We ran r2SCAN+rVV10 on C$_{30}$H$_{30}$Gd$_{2}$N$_{2}$O$_{16}$ (space group P$\bar{1}$, No. 2) and found that its bulk elastic modulus is 24 GPa.

We ran r2SCAN+rVV10 on NH$_{4}$Zn(NH$_{3}$)PO$_{4}$ (space group P2$_{1}$/c, No. 14) and found that its electron effective mass m* is 0.48 mₑ.

We ran r²SCAN on Nb$_{14}$WFe (space group P4/mmm, No. 123) and found that its formation energy is 0.02 eV atom⁻¹.

We ran r2SCAN+U shifted to the HSE06 gap on Rb3CoO4 (space group Imm2) and found that its direct absorption onset at α = 1 μm⁻¹ is 3.02 eV, its theoretical offset of the absorption onset above the band gap is 0.00 eV, its direct absorption onset at α = 10 μm⁻¹ is 3.30 eV, its coefficient of direct absorption for 589 nm light is 0.00 per μm and its ideal PCE at 0.5 μm absorber thickness (direct transitions only) is 4.0 %.

We ran r2SCAN+U on Fe$_{7}$Ti$_{3}$O$_{15}$ (space group Cc, No. 9) and found that its magnetic moment is 0.00 Bohr magnetons per atom.

We ran r2SCAN+rVV10 on Nb$_{6}$TeSe$_{2}$ (space group C2/m, No. 12) and found that its formation energy is -0.53 eV atom⁻¹.

We ran r²SCAN on Tl2AgGaF6 (space group Fm-3m) and found that its n(Ga 4s) per atom summed over filled states is 0.4, its barycentre of the filled part of the Ga 4s band referenced to the valence band edge E$_{v}$ is -7.13 eV, its n(Ga 4p) per atom summed over filled states is 0.6, its barycentre of the filled part of the Ga 4p band referenced to the valence band edge E$_{v}$ is -5.35 eV, its n(F 2p) per atom summed over filled states is 5.6 and its barycentre of the filled part of the F 2p band referenced to the valence band edge E$_{v}$ is -3.78 eV.

When rubidium copper trichloride (space group C2/c, No. 15) is calculated with r2SCAN+rVV10, the NN Cu–Cl separation is 2.29 angstrom and the NN Rb–Cl separation is 3.35 angstrom.

We ran r²SCAN on LaMgCoGa2 (space group P4/mmm) and found that its ⟨q$_{Bader}$⟩(La) is 1.17 e, its ⟨q$_{Bader}$⟩(Mg) is 1.36 e, its ⟨q$_{Bader}$⟩(Co) is -1.48 e and its ⟨q$_{Bader}$⟩(Ga) is -0.53 e.

When La2CuAu3 (space group Fmmm) is calculated with r²SCAN, the abs. cross section per particle volume (small sphere in water, 400–700 nm) is 31 μm²/μm³ and the abs. cross section per particle volume (small sphere in water, 700–1350 nm) is 4.2 μm²/μm³.

We ran r²SCAN on KNaCuCl$_{3}$ (space group Cmcm, No. 63) and found that its electron effective mass for density of states calculations is 0.42 mₑ, its conduction-band effective DOS at 300 K is 6.9e+18 cm⁻³, its CB1–CB2 separation is 1.09 eV, its hole effective mass m$_{h}$* is 9.1 mₑ, its hole density-of-states effective mass is 15 mₑ and its effective density of states in the valence band at 300 K is 1.4e+21 cm⁻³.

When Sr2Pd3AgSn4 (space group P-4m2) is calculated with r²SCAN, the width of the energy range where the principal components of Re ε differ in sign is 0.00 eV and the interband ε$_{2}$ averaged over 800–2500 nm is 31.

We ran r2SCAN+rVV10 on C$_{19}$H$_{18}$FNO (space group P2$_{1}$, No. 4) and found that its effective mass of electrons along the crystallographic a axis is 9.6 mₑ and its m$_{e}$* along b is 36 mₑ.

When Cu$_{14}$InGa (space group P4/mmm, No. 123) is calculated with r²SCAN, the unscreened intraband plasma energy is 7.82 eV, the minimum Drude plasma frequency over polarization directions is 7.75 eV, the lowest plasmon energy is 10.99 eV, the localized surface plasmon resonance quality factor −ε$_{1}$/ε$_{2}$ at 633 nm is 2.5, the solar absorptance of an opaque sample is 19 % and the visible light transmittance of a 10 nm film is 45 %.

When CuPtPSe$_{2}$ (space group Cmc2$_{1}$, No. 36) is calculated with r²SCAN, the bulk elastic modulus is 114 GPa.

We ran r2SCAN+rVV10 shifted to the HSE06 gap on GaNpCl$_{4}$ (space group R$\bar{3}$m, No. 166) and found that its RI at 589 nm (polarization ⊥ c) is 1.96 and its refractive index n$_{c}$ at 589 nm is 1.99.

When AsBr₆Rb₃ (space group No. 14) is calculated with r2SCAN+rVV10, the electric field gradient (EFG) V$_{zz}$ at arsenic nuclei is 1.06 ×10²¹ V/m², the η of the EFG at As is 0.14, the size of the As NMR quadrupolar coupling C$_{Q}$ is 7.99 MHz and the highest As NQR frequency is 4.01 MHz.

We ran r2SCAN+U+rVV10 on CsCuMnBr6 (space group P1) and found that its distance to the convex hull is 77 meV per atom and its volumetric mass density is 4.51 g/cm^3.

When Y$_{4}$PtAg$_{3}$ (space group Pmm2, No. 25) is calculated with r²SCAN, the n(Y 4d) per atom summed over filled states is 2.1, the band center ε_4d − E$_{F}$ of occupied Y states is -2.04 eV, the n(Pt 5d) per atom summed over filled states is 9.0, the band center ε_5d − E$_{F}$ of occupied Pt states is -3.47 eV, the n(Ag 4d) per atom summed over filled states is 9.7 and the band center ε_4d − E$_{F}$ of occupied Ag states is -5.50 eV.

We ran r²SCAN on YPdSb (space group P63mc) and found that its n(Y 4d) per atom summed over filled states is 2.1, its band center ε_4d − E$_{F}$ of occupied Y states is -3.21 eV, its n(Pd 4d) per atom summed over filled states is 9.4, its band center ε_4d − E$_{F}$ of occupied Pd states is -3.83 eV, its n(Sb 5s) per atom summed over filled states is 1.5 and its band center ε_5s − E$_{F}$ of occupied Sb states is -10.58 eV.

When Sr2In3Ge (space group Cm) is calculated with r²SCAN, the NN In–Ge separation is 2.89 angstrom, the shortest In–In bond length is 2.92 angstrom, the NN Sr–Ge separation is 3.37 angstrom and the NN Sr–In separation is 3.37 angstrom.

When Ag$_{2}$Te$_{2}$S (space group C2/m, No. 12) is calculated with r2SCAN+rVV10 (remark: metallic, and in good metals electrons carry most of the heat), the B/G is 6.82, the longitudinal wave speed c$_{L}$ is 3.16 km s⁻¹, the transverse elastic wave velocity v$_{t}$ is 1.11 km s⁻¹, the Debye velocity is 1.26 km s⁻¹, the T$_{D}$ is 125 K and the minimum lattice contribution to the thermal conductivity is 0.33 W/m·K.

We ran r2SCAN+rVV10 on SrCuThSe4 (space group P21/m) and found that its NN Cu–Se separation is 2.36 angstrom, its NN Th–Se separation is 2.89 angstrom and its NN Sr–Se separation is 3.06 angstrom.

When iodine (space group Immm, No. 71) is calculated with r2SCAN+rVV10, the electric field gradient (EFG) V$_{zz}$ at iodine nuclei is 97.1 ×10²¹ V/m², the η of the EFG at I is 0.62, the size of the I NMR quadrupolar coupling C$_{Q}$ is 1615 MHz and the highest I NQR frequency is 455 MHz.